Computed values

A nitrogen–hydrogen defect pair (N$_{O}$–H$_{i}$) in monoclinic HfO$_2$ was studied in HSE06 hybrid DFT (remark: the host may rearrange around N_O–H_i(+6); N_O–H_i(+6) may not be converged; N_O(+5) may not be converged), where its binding energy ((N$_{O}$–H$_{i}$)$^{6+}$ from N$_{O}^{5+}$ + H$_{i}^{1+}$, positive means attraction) equals -0.85 eV.